Calculated properties

Task: estimate the PET-OMat-S (machine-learned potential) result for B3Al5As3Sb5 (#160).
Answer: elastic constant C44 31.15 GPa, Poisson's ratio (Voigt–Reuss–Hill average) 0.270, theoretical Vickers hardness (Hv, empirical model) 5.188 GPa, isotropic aggregate VP 4.955 km s⁻¹, polycrystalline shear wave velocity 2.782 km s⁻¹ and elastic-constant Debye temperature TD 322.2 K

Task: estimate the MACE-MPA-0 (machine-learned potential) result for ScIrCoB2 (#119).
Answer: elastic constant C44 109.0 GPa, Poisson's ratio (Voigt–Reuss–Hill average) 0.255, isotropic aggregate VP 5.940 km s⁻¹, polycrystalline shear wave velocity 3.404 km s⁻¹ and elastic-constant Debye temperature TD 503.6 K

Task: estimate the PBEsol result for KMnBiCl6 (P312).
Answer: elastic constant C44 6.59 GPa, largest local spin magnetic moment μ_spin 4.407 μ_B, MCA energy (positive for easy-axis anisotropy) 0.017 meV/atom, uniaxial magnetocrystalline anisotropy constant Ku (positive for easy axis) 0.092 MJ/m³, mL (most magnetic element) 0.004 μ_B and Poisson's ratio (Voigt–Reuss–Hill average) 0.326

Q: What does MACE-MPA-0 (machine-learned potential) give for Co2CuAl4 (R-3m)?
A: The elastic constant C44 is 53.83 GPa, the Poisson's ratio (Voigt–Reuss–Hill average) is 0.294, the isotropic aggregate VP is 6.670 km s⁻¹, the polycrystalline shear wave velocity is 3.601 km s⁻¹ and the elastic-constant Debye temperature TD is 507.6 K.